{"compound": "monoclinic CaGa4O7", "space_group": "C2/c, #15", "system": "+2% (001) biaxial strain", "method": "HSE06@PBE", "calculated Eg^dir [eV]": 4.019}
{"compound": "orthorhombic CaCu3Zn2", "space_group": "Cmmm, #65", "system": "uniaxial strain ∥ [100]: +3%", "method": "PW91", "remark": "doubtful: the k-mesh, or the interpolation on it, may be too coarse", "average DOS within approximately ±0.2 eV of the Fermi level [states/eV per atom]": 0.436}
{"compound": "WMoTe4", "space_group": "Pmma", "system": "-0.5% uniaxial strain along [001]", "method": "rVV10", "largest Mo–ligand distance in the first coordination shell [Å]": 2.765, "mean transverse normal strain [%]": 0.106}
{"compound": "monoclinic AsGa3O12P2", "space_group": "C2, #5", "system": "+1.6% (100) biaxial strain, out-of-plane dimension fixed", "method": "r2SCAN", "calculated bandgap [eV]": 4.60}